First-principles data

Compound, Symmetry, Functional, Remark, Result
Ge₂Zn, "Fm3̄m, no. 225", GGA-PBEsol, without LO-TO splitting, highest-frequency Γ mode without LO–TO splitting 157 cm-1
LaLuSe2F2, Amm2, r2SCAN+D3(BJ)-ATM, -, calculated bandgap energy 2.82 eV
Cd₄STe₃, "Amm2, no. 38", GGA-PBEsol, -, calculated bandgap energy 0.21 eV
Al₂CoTi, "P4/mmm, no. 123", EAM (force field), -, Voigt–Reuss–Hill shear modulus 41.93 GPa; Hill-averaged Young's modulus 111.6 GPa; elastic constant C11 144.4 GPa; elastic constant C12 102.2 GPa; elastic constant C13 89.12 GPa; elastic constant C33 139.7 GPa